Computed values

RPBE run on CuRu7 (P-3m1), (0001) surface, slab: large finished: DFT-RPBE adsorption energy E_ads of O = 0.76 eV
RPBE run on Co2GaPt3 (Cmmm), (131) surface, slab: large finished: DFT-RPBE adsorption energy E_ads of O = 0.48 eV
RPBE run on Ag3Pt (P6_3/mmc), (10-10) surface finished: DFT-RPBE adsorption energy E_ads of O = 2.00 eV, DFT-RPBE OH adsorption energy = 0.86 eV, difference in adsorption energy (O minus OH) calculated with the RPBE functional = 1.14 eV
RPBE run on C9Cs (P6_3/mmc), (0001) surface finished: DFT-RPBE adsorption energy E_ads of O = 1.36 eV
RPBE run on Co3Pt (P2/c), (100) surface, slab: large finished: DFT-RPBE adsorption energy E_ads of O = 1.00 eV
RPBE run on Ge3RhSr (I4mm), (100) surface finished: DFT-RPBE adsorption energy E_ads of O = -0.72 eV, DFT-RPBE CO adsorption energy = -1.36 eV, difference in adsorption energy (O minus CO) calculated with the RPBE functional = 0.64 eV
RPBE run on AlFe2Pt3 (P2_1/m), (001) surface, slab: large finished: DFT-RPBE adsorption energy E_ads of O = -0.10 eV
RPBE run on BiPtTe (P2_13), (100) surface finished: DFT-RPBE adsorption energy E_ads of O = 1.75 eV, DFT-RPBE OOH adsorption energy = 4.08 eV, difference in adsorption energy (O minus OOH) calculated with the RPBE functional = -2.33 eV